Computed values

diamond-cubic Ge (space group Fd-3m), vacancy of Ge, at the measured lattice, charge 0, atom: Ge with 3 Ge at 2.52 to 2.53 Å, 2.0 Å from the defect by DFT (r2SCAN) (remark: the ground state's spin is unsure) → Bader charge of Ge (ground state) 0.03 e, change in the Bader charge of Ge (from the perfect crystal) 0.03 e
initially bare Si0.5Ge0.5(100), with buckled dimers (p(2×2)), after adsorbing 1.6 HF per nm², 1.23 nm² surface cell by RPBE//r²SCAN+rVV10 (remark: one random arrangement of the alloy; r2SCAN+rVV10 missed its lab check on level shifts) → shift of the vacuum level from the unmodified surface (against the potential deep in the slab) 0.36 eV
amorphous InGaZnO₄ with a low mass density of 5.24 g cm⁻³, O atom (neighbours Ga at 1.75 Å (which has 3 O), Zn at 1.98 Å (5 O), Zn at 2.01 Å (4 O); 3.06 Å from the defect) at an O vacancy (charge +2; the missing O was bonded to 2 Ga and 1 Zn; nearest metals Ga at 2.3 Å, Ga at 2.8 Å, Zn at 3.4 Å and In at 4.0 Å) by HSE06 ΔSCF on r²SCAN geometries (remark: not checked against measurements; a learned potential made the glass; without the cell's charged background, about 0.2 eV higher per unit of positive charge) → core-level O 1s binding-energy shift (relative to its element's mean in the defect-free film) 0.09 eV
wet-etch step in which aqueous OH⁻ cleaves the Ge-H bond of the Ge cluster model GeH(GeH₃)₂-H, 3 additional explicit water molecules, 1 M etchant, direct pathway without adduct formation by ωB97M-V/C-PCM//B3LYP-D4 (remark: this method missed its lab check; no saddle was found, so a constrained structure stands in for it) → Gibbs energy of the first transition state relative to the separated reactants (Ge-O forms and Ge-H breaks, 25 °C) 134.0 kJ/mol
thermal ALD of TaSi2 on Si-terminated TaSi2(10-12) from Ta((CH3)3CN)(N(CH3)2)3, then Si2Cl6, then H2, doses: 10 Pa for 2 s then 100 Pa for 10 s then 100 Pa for 10 s, with 5 s purges by a mean-field microkinetic model on rev-vdW-DF2 (worse than guessing on published processes) (remark: this model missed its lab check; growth from the precursor alone may be false; the model has no sink for the precursor's carbon, so any that stays limits growth; some by-products' volatility is assumed; saturation is unsure, as dense layers rebuild the surface; no growth of TaSi2, with solid TaC favoured; that may be false, as this functional puts deposition too far uphill; not yet steady) → net Si growth per cycle (200 °C) 0.025 atoms/nm², net Ta growth per cycle (200 °C) 0.00 atoms/nm²
bare rutile TiO2(110), reaction Hf(NMe2)4 → Hf(NMe2)3* + NMe2* (dissociative adsorption), 1.15 nm² surface cell by r²SCAN+rVV10 (remark: this method missed its lab check on barriers; no saddle was found; sensitive to the slab's thickness; the barrier from the intact adsorbed state is unknown) → activation barrier (from the start of the path) 0.00 eV
interlayer of oxygen (3.3 atoms/nm²) sandwiched between two (0001) surfaces of C40-type NbSi₂, stacking from bottom to top, close-packed rows parallel by RPBE (remark: the same calculation in r2SCAN missed its lab check; an idealized interface; the parted faces rebuild; a lower structure may exist) → work of separation (at the weakest cut) 2.45 J/m²
silanol-terminated SiO₂ (α-cristobalite, (101) face) with 4.9 single ≡Si–OH sites per nm², Si atom (in a molecule with no bond to the surface; bonded to 3 H and N) of intact adsorbed SiH3(NiPr2), θ = 0.61 nm⁻² by r²SCAN ΔSCF on r²SCAN+rVV10 geometries (remark: not checked against measurements) → core-level Si 2p3/2 binding-energy shift (relative to Si bonded to 3 H and N in gaseous SiH3(NiPr2)) 0.33 eV, initial-state part of the Si 2p3/2 shift (relative to Si bonded to 3 H and N in gaseous SiH3(NiPr2)) 0.96 eV, final-state (screening) part of the Si 2p3/2 shift (relative to Si bonded to 3 H and N in gaseous SiH3(NiPr2)) -0.63 eV
TaN (space group P-6m2), F trapped at a vacancy of Ta, F next to 2 Ta and 4 N, including the vacancy's formation, F taken from F2 gas, removed Ta referred to the pure element by RPBE on rescaled r²SCAN geometries (remark: not checked against measurements) → solution energy (without zero-point energy) 1.16 eV, solution energy (with zero-point energy from r2SCAN) 1.23 eV
clean (110) surface of RuAl, C atom (bonded to 2 H, N and C; C-N 1.43 Å, C-C 1.51 Å) of intact adsorbed SiH3(NEt2), θ = 1.00 nm⁻² by PBEsol ΔSCF on r²SCAN+rVV10 geometries (remark: not checked against measurements; at best metastable, as a reacted form is lower) → core-level C 1s binding-energy shift (relative to C bonded to 2 H, N and C in gaseous SiH3(NEt2), after adding the adsorbate-free surface's work function) -1.27 eV
the reaction MoOCl4* + SiH3* → MoOCl3* + SiH3Cl* on Mo(321) by r²SCAN+rVV10//rev-vdW-DF2 (remark: this method puts whole depositions too far uphill) → reaction energy (each species adsorbed separately) 0.20 eV
Si segregated at the fcc Rh Σ5 (210)[001] symmetric tilt GB, on Rh sites, solute coverage 3.1 atoms/nm² by LAK + Landauer transport (remark: the same calculation in r2SCAN missed its lab check on pure metals' clean boundaries; the solute changed the boundary's structure; may not be converged) → specific resistance added to the clean boundary's 0.226 fΩ m², specific resistance 0.528 fΩ m², mean electron reflection probability 55.6 %, Landauer conductance per area 1.053 ×10¹⁵ S/m²
reaction Co(Me-amd)* → Co(CH3NC(CH3)NCH2)* + H* on Co/Si-terminated CoSi2(110), Me-amd: N,N'-dimethylacetamidinate by RPBE//rev-vdW-DF2 (remark: this method puts whole depositions too far uphill) → reaction energy (each species adsorbed separately) 0.21 eV
single gas-phase pair of neutral Si and Rh atoms, lowest-lying state found, central collision (b = 0), energy in the centre-of-mass frame by scalar-relativistic r²SCAN (remark: not checked against measurements) → distance of closest approach (at 1000 eV) 0.528 Å, distance of closest approach (at 3000 eV) 0.358 Å
Ti(CH3)2Cp adsorbed on N/Ti-terminated TiN(100) by rev-vdW-DF2 → shortest bond from adsorbate Ti to surface N 2.01 Å, shortest bond from adsorbate Ti to surface Ti 2.92 Å, shortest bond from adsorbate C to surface Ti 2.43 Å, shortest bond from adsorbate H to surface Ti 2.12 Å, longest Ti-C bond length within the adsorbate 2.45 Å, longest C-C bond length within the adsorbate 1.44 Å
monoclinic ZrO2 (space group P21/c), Ag on Zr's site by DD-RSH-CAM → highest stable charge 1 e, lowest stable charge -3 e
antiperovskite InNi₃N, r2SCAN-optimized geometry by r²SCAN + Boltzmann transport with a constant mean free path (remark: this method missed its lab check) → ordinary weak-field Hall coefficient at 295 K (negative if electron-like) 6.55 ×10⁻¹⁰ m³/C
gaseous B(OH)3, name: trihydroxyborane by B2GP-PLYP-D3(BJ)//ωB97X-D3(BJ) (remark: not checked against measurements) → vertical ionization energy 12.41 eV, adiabatic ionization energy 11.66 eV
an SnS-type monolayer of GeS, at -1% biaxial strain, in a form with no polar shift, on the polar form's lattice by DFT (r2SCAN) (remark: not checked against measurements) → energy relative to the polar form 961.59 meV per 4-atom cell
the gas-phase dissociation SeBr(NH2) → SeBr + NH2 by PBE0-D3(BJ)//ωB97X-D3(BJ) (remark: not checked against measurements) → bond dissociation energy at 0 K 2.51 eV
monoclinic (P21/c) ZrO2 with Sr on 6.25% of the cation sites and compensating vacancies on 3.12% of the O sites, with the dopants filling adjacent cation planes in turn, normal to the polar phase's b axis, stress-free, Zr30Sr2O62 cell by hybrid DFT (HSE06) (remark: not checked against measurements) → mean optical permittivity 4.40
one Mo atom on a perfect InSe monolayer without a substrate by r²SCAN+rVV10 (remark: not checked against measurements; the top is a crossing of two electronic states; the highest hop lies on one face, not in the crossing; assumes that the spin changes freely) → barrier to pass through the sheet from its deepest site 1.84 eV
non-crystalline Al₂O₃ with 7.2 surface OH groups per square nanometer, Mo(CO)6 adsorbed on a full inhibitor layer of iodoethane (bound by EtI + H* → C2H5* + HI; 4.5 per nm²), lateral cell area 1.11 nm², under 10 Pa of gas by transition-state theory on ωB97M-V//r²SCAN+rVV10 (remark: not checked against measurements; one patch of a glass that a learned potential made; the slab has a lower form; with estimated vibrations) → log10 of the equilibrium fractional coverage by the intact molecule, ignoring reactions (250 °C) -6.8
loss of one H atom from adsorbed SiH₃F to the Ru(0001) surface, leaving SiH₂F* and H* by harmonic transition-state theory on optB88-vdW//rev-vdW-DF2 (remark: the same calculation in rev-vdW-DF2 missed its lab check on barriers; it probably has a faster way to split; no saddle, as the path falls straight to the products; a reactant or product has no intact minimum; further bonds break past the saddle) → log10 of the backward rate constant in s⁻¹ (300 °C, per site at unit coverages) 12.6
gas-phase EI fragmentation pathway SiF₂I + e⁻ → SiF₂ + I⁺ + 2e⁻ by ωB97M-V//ωB97X-D3(BJ) (remark: not checked against measurements) → thermochemical threshold energy at 0 K 11.24 eV
HfO₂ in the tetragonal P42/nmc structure with Gd replacing 6.25% of the cations, charge-balanced by vacancies on 1.56% of the O sites, stress-free, Hf₃₀Gd₂O₆₃ SQS supercell, one configuration by hybrid DFT (HSE06) (remark: not checked against measurements; the tetragonal cell is distorted, and is tetragonal only on average) → shortest edge of the pseudocubic cell 5.112 Å, middle edge of the pseudocubic cell 5.113 Å, longest edge of the pseudocubic cell 5.172 Å
zinc blende AlP (space group F-43m), W incorporated on the Al sublattice, chemical potentials referenced to the elemental phases by hybrid DFT (HSE06) (remark: a hybrid suits this metal reservoir poorly; not checked against measurements) → formation energy with Fermi level in mid gap 3.52 eV, most stable charge with Fermi level in mid gap 1 e, formation energy with Fermi level at valence band top (charge +2) 2.34 eV, formation energy with Fermi level at valence band top (charge +1) 2.38 eV, formation energy with Fermi level at valence band top (charge 0) 4.02 eV, formation energy with Fermi level at valence band top (charge -1) 6.26 eV
180° polarization domain wall on (11-20) in wurtzite-structure Ga₀.₈₁₇Sc₀.₁₈₃N, a-plane (armchair) inversion domain boundary, one random occupation of 240 lattice sites by LDA on r²SCAN+rVV10 geometries (remark: not checked against measurements) → wall energy 315 mJ/m², mean barrier for the wall to move one step, held flat 253 mJ/m²
Hf(OH)₃⁻ + OH channel of dissociative attachment to Hf(OH)₄ in the gas phase by ωB97M-V//ωB97X-D3(BJ) (remark: not checked against measurements) → thermochemical threshold energy at 0 K 5.22 eV
one-layer-thick 2D MoS₂, one impact of a neutral 25 eV H atom, incident along the normal, aimed at a point 0.1 Å from the highest Mo atom, on a line that passes 1.77 Å from S at the top and 1.80 Å from S at the top, slab at 0 K, at the moment of the greatest force on the projectile by r²SCAN molecular dynamics (remark: one trajectory, not a mean) → force on the projectile 123.0 eV/Å, distance from the projectile to the nearest Mo atom 0.80 Å, depth of the projectile (below the host's highest atom, negative above it) 0.77 Å, kinetic energy of the projectile 0.45 eV
a free-standing (010) film of 6 cation layers cut from polar orthorhombic (Pca21) HfO2, polar axis c, with 4 H2O taken up on each face per 26 Å² cell by r²SCAN on r²SCAN+rVV10 geometries (remark: not checked against measurements) → energy relative to the bulk monoclinic (P21/c) phase and free H2O at 0 K -197.6 meV per cation, energy of the crystal that it was cut from relative to the bulk monoclinic (P21/c) phase 61.7 meV per cation
amorphous phase of In-Ga-Zn-O with 5:1:3 cation stoichiometry, O atom (bonded to 2 In and 2 Zn; 2.34 Å from the defect) at interstitial H (charge -1; as H on metal; nearest metals In at 1.8 Å, Zn at 1.9 Å, In at 2.3 Å, Ga at 2.5 Å and Zn at 3.4 Å) by LAK on r²SCAN geometries (remark: such values missed their lab check; a learned potential made the glass; usually not the lowest form at this charge) → quadrupole coupling C_Q of ¹⁷O 2.52 MHz